Formula & Space group & Case & Functional & Remark & Top optical phonon [cm⁻¹] \\
\hline
LiAg4Zn4 & #139 & - & GGA-PBEsol & without LO-TO splitting & 402 \\
Ir2AgCu4 & R3m & - & SevenNet-0 (machine-learned potential) & without LO-TO splitting & 238 \\
Sr3Li2Fe2O5Se2 & #139 & - & PET-OMat-S (machine-learned potential) & without LO-TO splitting & 711 \\
LiScNbCoCu2Al3 & Pm & - & PET-OMat-S (machine-learned potential) & without LO-TO splitting & 364 \\
UMo4C4 & #87 & - & GGA-PBEsol & without LO-TO splitting & 712 \\
ordered In0.875Ga0.125P0.625Sb0.375 & #160 & - & PET-MAD-S 1.6 (machine-learned potential) & without LO-TO splitting & 340 \\
FePtCo14 & #38 & - & EAM (force field) & without LO-TO splitting & 311 \\
C6H8O2 & #15 & at 4 GPa & r2SCAN+D3(BJ) & without LO-TO splitting & 3242 \\